DFT results

Formula	Space group	System	Method	Remark	Result
GeSi2O6	C222	at 12 GPa	r²SCAN	doubtful	m_h* (harmonic average over directions) 2.268 m_0
intermetallic WMo	R-3m	-	RPBE	-	cell volume per atom 16.6 A^3/atom